IrCuNi2Al4 (space group R-3m) was studied in PET-OMat-S (machine-learned potential), where its modulus of rigidity (Hill average) equals 68.34 GPa, its Young's modulus (Voigt–Reuss–Hill average) equals 179.6 GPa, its second-order elastic constant C11 equals 277.6 GPa, its second-order elastic constant C12 equals 116.7 GPa, its second-order elastic constant C13 equals 87.77 GPa and its second-order elastic constant C33 equals 310.0 GPa.

Cr2PdCu (space group P4/mmm) was studied in PET-OMat-S (machine-learned potential), where its modulus of rigidity (Hill average) equals 90.91 GPa, its Young's modulus (Voigt–Reuss–Hill average) equals 239.0 GPa, its highest Γ-point phonon frequency of the simulation cell equals 282.0 cm-1 and its Voigt-Reuss-Hill Poisson ratio ν_VRH equals 0.315.

Within SevenNet-l3i5 (machine-learned potential), GaIn5As3Sb3 (space group Pmm2, orthorhombic) is found to have a modulus of rigidity (Hill average) of 17.37 GPa, a Young's modulus (Voigt–Reuss–Hill average) of 45.76 GPa, a Voigt-Reuss-Hill Poisson ratio ν_VRH of 0.317, a calculated Vickers hardness (empirical relation) of 2.623 GPa, a longitudinal acoustic velocity (polycrystalline average) of 3.475 km/s and an isotropic aggregate VS of 1.798 km/s.

ZrTi3Si3Ge (space group Pm) was studied in PET-MAD-S 1.6 (machine-learned potential), where its modulus of rigidity (Hill average) equals 82.63 GPa, its Young's modulus (Voigt–Reuss–Hill average) equals 205.2 GPa, its Voigt-Reuss-Hill Poisson ratio ν_VRH equals 0.241, its longitudinal acoustic velocity (polycrystalline average) equals 6.876 km/s, its isotropic aggregate VS equals 4.014 km/s and its Debye temperature from elastic constants equals 527.6 K.